Computed values

[HSE06 on r²SCAN geometries] amorphous InGaZnO4 quenched at 3 K/ps, O atom (bonded to 1 In and 2 Ga; 3.08 Å from the defect) at an O vacancy (charge 0; the missing O was bonded to 1 Ga and 2 Zn; nearest metals Ga at 1.4 Å, Zn at 1.8 Å, Zn at 1.9 Å, Ga at 2.9 Å and Ga at 3.0 Å) (remark: such values missed their lab check; a learned potential made the glass): ¹⁷O quadrupole coupling constant (C_Q) = 5.97 MHz